r2SCAN+D4 gives As2Te3 (P63) a computed energy band gap of 1.05 eV. When As2Te3 (C2/m) is measured, the band gap is 1.0 eV (298 K).
r2SCAN gives CGa$_{8}$ (P2$_{1}$/c, no. 14) a computed energy band gap of 0.00 eV.